We ran DFT-PBEsol on Sc4AlN5 in I4/m (remark: without LO-TO splitting) and found that its maximum zone-center phonon frequency (no LO-TO splitting) is 593 1/cm. When C2 Ga1 V1 in P6₃mc, #186 is calculated with PET-OMAD-S (machine-learned potential) (remark: without LO-TO splitting), the maximum zone-center phonon frequency (no LO-TO splitting) is 841 1/cm. We ran PET-OMat-S+D3(BJ) (machine-learned potential) on In6Se5S in Cm (remark: without LO-TO splitting) and found that its maximum zone-center phonon frequency (no LO-TO splitting) is 263 1/cm. When B1 Co2 P1 W2 in Pmn2₁, #31 is calculated with MACE-MPA-0 (machine-learned potential) (remark: without LO-TO splitting), the maximum zone-center phonon frequency (no LO-TO splitting) is 518 1/cm. When Sc2Ta2GaAs in F222 is calculated with PET-OMAD-S (machine-learned potential) (remark: without LO-TO splitting), the maximum zone-center phonon frequency (no LO-TO splitting) is 295 1/cm. When In1 N3 Sc1 Y1 in Imm2, #44 is calculated with DFT-PBE (remark: without LO-TO splitting), the maximum zone-center phonon frequency (no LO-TO splitting) is 516 1/cm. We ran SevenNet-l3i5 (machine-learned potential) on Ta2NbRu3 in P4/mmm (remark: without LO-TO splitting) and found that its maximum zone-center phonon frequency (no LO-TO splitting) is 148 1/cm. When Au1 Pt1 Sn8 in C222, #21 is calculated with PET-MAD-S 1.6 (machine-learned potential) (remark: without LO-TO splitting), the maximum zone-center phonon frequency (no LO-TO splitting) is 138 1/cm. When Ni1 Pd1 in P-3m1, #164 is calculated with MEAM (force field) (remark: without LO-TO splitting), the maximum zone-center phonon frequency (no LO-TO splitting) is 258 1/cm. When As1 Ga1 In1 N1 in R3m, #160 is calculated with PET-OMat-S (machine-learned potential) (remark: without LO-TO splitting), the maximum zone-center phonon frequency (no LO-TO splitting) is 487 1/cm. When Al3 Co1 Cu1 in P3m1, #156 is calculated with SevenNet-l3i5 (machine-learned potential) (remark: without LO-TO splitting), the maximum zone-center phonon frequency (no LO-TO splitting) is 356 1/cm. We ran PET-MAD-S 1.6 (machine-learned potential) on Ge1 Sb2 Sn1 Te5 in Cm, #8 (remark: without LO-TO splitting) and found that its maximum zone-center phonon frequency (no LO-TO splitting) is 146 1/cm. We ran PET-MAD-S 1.6+D3(BJ) (machine-learned potential) on Zn3Si2GeN6 in P31m (remark: without LO-TO splitting) and found that its maximum zone-center phonon frequency (no LO-TO splitting) is 1004 1/cm. We ran Stillinger-Weber (force field) on ordered Hg₀.₈Zn₀.₂S in R3m, #160 (remark: without LO-TO splitting) and found that its maximum zone-center phonon frequency (no LO-TO splitting) is 442 1/cm. When Al1 In1 N3 Sc1 in P3m1, #156 is calculated with PET-MAD-S 1.6 (machine-learned potential) (remark: without LO-TO splitting), the maximum zone-center phonon frequency (no LO-TO splitting) is 714 1/cm. When Nb1 Ta5 in P2/m, #10 is calculated with PET-OMAD-S (machine-learned potential) (remark: without LO-TO splitting), the maximum zone-center phonon frequency (no LO-TO splitting) is 166 1/cm. We ran DFT-PBEsol on ordered InP₀.₈Sb₀.₂ in I-4m2, #119 (remark: without LO-TO splitting) and found that its maximum zone-center phonon frequency (no LO-TO splitting) is 313 1/cm. When Ge4 Mo2 Si2 W1 in C2/m, #12 is calculated with SevenNet-l3i5 (machine-learned potential) (remark: without LO-TO splitting), the maximum zone-center phonon frequency (no LO-TO splitting) is 384 1/cm. We ran Stillinger-Weber (force field) on CdHg2STe2 in P3m1 (remark: without LO-TO splitting) and found that its maximum zone-center phonon frequency (no LO-TO splitting) is 338 1/cm. When ordered In₀.₄Ga₀.₂Al₀.₄Sb in R3m, #160 is calculated with DFT-PBE (remark: without LO-TO splitting), the maximum zone-center phonon frequency (no LO-TO splitting) is 306 1/cm. When Al1 As2 Ga2 P1 in P3m1, #156 is calculated with DFT-PBE (remark: without LO-TO splitting), the maximum zone-center phonon frequency (no LO-TO splitting) is 414 1/cm. We ran PET-OMAD-S+D3(BJ) (machine-learned potential) on ordered Zr₀.₅Ti₀.₅Se₀.₅S₂.₅ in Pm, #6 (remark: without LO-TO splitting) and found that its maximum zone-center phonon frequency (no LO-TO splitting) is 487 1/cm. When Al2 In1 N2 P1 in P3m1, #156 is calculated with PET-MAD-S 1.6 (machine-learned potential) (remark: without LO-TO splitting), the maximum zone-center phonon frequency (no LO-TO splitting) is 730 1/cm. When Co1 Ni1 Pt1 in P3m1, #156 is calculated with EAM (force field) (remark: without LO-TO splitting), the maximum zone-center phonon frequency (no LO-TO splitting) is 278 1/cm. When MnCo2Ni in Pmm2 is calculated with MEAM (force field) (remark: without LO-TO splitting), the maximum zone-center phonon frequency (no LO-TO splitting) is 286 1/cm. When N6 Ti5 Zr1 in C2/m, #12 is calculated with MACE-MPA-0 (machine-learned potential) (remark: without LO-TO splitting), the maximum zone-center phonon frequency (no LO-TO splitting) is 593 1/cm. We ran DFT-PBE on Al4 F3 N3 in C2, #5 (remark: without LO-TO splitting) and found that its maximum zone-center phonon frequency (no LO-TO splitting) is 811 1/cm. We ran PET-OMat-S (machine-learned potential) on Ge2 Si2 V1 W1 in Cmmm, #65 (remark: without LO-TO splitting) and found that its maximum zone-center phonon frequency (no LO-TO splitting) is 375 1/cm. When Ga1 In1 S3 in R32, #155 is calculated with DFT-PBE (remark: without LO-TO splitting), the maximum zone-center phonon frequency (no LO-TO splitting) is 336 1/cm. When Al2 N1 P1 in R3m, #160 is calculated with PET-OMat-S+D3(BJ) (machine-learned potential) (remark: without LO-TO splitting), the maximum zone-center phonon frequency (no LO-TO splitting) is 650 1/cm. We ran rev-vdW-DF2 on Bi1 Sb1 Se1 Te2 in P2/m, #10 (remark: without LO-TO splitting) and found that its maximum zone-center phonon frequency (no LO-TO splitting) is 161 1/cm. We ran MACE-MPA-0+D3(BJ) (machine-learned potential) on Nb1 O4 Y1 in P2/c, #13 (remark: without LO-TO splitting) and found that its maximum zone-center phonon frequency (no LO-TO splitting) is 765 1/cm. When Nb1 O4 Y1 (M fergusonite (monoclinic), C2/c) is measured, the highest zone-centre phonon is 815 cm⁻¹ (powder, Raman-active modes only, Raman spectroscopy).